DFT results

compound; system; theory; remark; result
the aqueous cleavage of the Si-O bond of SiF3-OSi(OH)3 (a cluster model of SiO2) by HO2⁻ (keeping its O-O bond); 3 further explicit waters, etchant at 1 mol/L, an alternative to the lowest path found, associative path; ωB97M-V/SMD//B3LYP-D4; "this method missed its lab check; the vibrations don't confirm a saddle"; activation free energy at 25 °C (largest rise from the reactants or any earlier minimum) 45.5 kJ mol⁻¹
the aqueous cleavage of the Si-O bond of SiF3-OAl(OH)3⁻ (a cluster model of a silicate of Al) by HF2⁻; 3 further explicit waters, etchant at 1 mol/L, an alternative to the lowest path found, associative path; PBE0-D3(BJ)/SMD//B3LYP-D4; "this method missed its lab check; continuum solvation is poor at so high a charge; the metal has fewer neighbors than in many solids, so may react far more easily than its film; the metal may hold too few waters; forms with a further bridge, which can be much lower, were left out"; activation free energy at 25 °C (largest rise from the reactants or any earlier minimum) 44.1 kJ mol⁻¹
the aqueous cleavage of the Si-Si bond of SiH2(OH)-SiH3 (a cluster model of silicon) by water (helped by NH3); 3 further explicit waters, etchant at 1 mol/L, associative path; ωB97M-V/SMD//B3LYP-D4; this method missed its lab check; "activation free energy at 25 °C (largest rise from the reactants or any earlier minimum) 53.4 kJ mol⁻¹; base-10 logarithm of the per-bond Eyring rate in s⁻¹ at 25 °C and an etchant concentration of 1 mol L⁻¹ 3.4; log_10 of the per-bond second-order Eyring rate constant (M⁻¹ s⁻¹) at 25 °C in the dilute limit 3.4"
SiH3-OH(aq) hydrolysis via Si–O scission; in neat water with 3 additional explicit waters, associative route; ωB97M-V/SMD//B3LYP-D4; this method missed its lab check; "activation free energy at 25 °C (largest rise from the reactants or any earlier minimum) 94.6 kJ mol⁻¹; per-bond log10 TST rate (rate in s⁻¹) in water alone at T = 25 °C -3.8"